Computed values

compound, symmetry, case, functional, remark, surface energy per unit area [J m⁻²]
AgPtO₂(102̄) surface, "P2/m, #10", -, r2SCAN, may be polar, 1.01
Fe₉Co₇(100) surface, "Pm3̄m, #221", -, RPBE, -, 2.35
ordered Mg₀.₈Zn₀.₂Se(170) surface, "Cmc2₁, #36", -, r2SCAN+rVV10, -, 0.58
Cs2GeO2, P-1, (011) surface, r2SCAN+rVV10, -, 0.19
Sn₇WO₁₆(112) surface, "Immm, #71", -, r2SCAN, -, 1.03
Na2CuSb, Cmcm, (310) surface, r2SCAN+rVV10, perhaps lowered by a distortion, 0.58
Ca₂ZnGa₃(201̄) surface, "Cm, #8", -, r2SCAN, -, 0.72
LiZr₂Te₄(001) surface, "P2/m, #10", another termination, r2SCAN+rVV10, -, 0.39